[HSE] regular Si-Si bond with added F near the interface of SiO2 on Si(001), 0.2 Å into the a-SiO₂ from interface 2 (remark: one site in one model; shallow levels aren't counted; the passivant doesn't stay bonded at the defect): stable charge state at the Si VBM = 1 e, q(E_F = E_C), Si = -1 e
[r²SCAN] N vacancy close to the Si(001)/Si₃N₄ interface, layer: amorphous Si₃N₄, distance from interface 2: 2.3 Å, bonded atoms: 3 Si (remark: one site in one model; shallow levels aren't counted; includes a wider rearrangement of the stack; probably a metastable form): stable charge state at the Si VBM = 1 e, q(E_F = E_C), Si = -1 e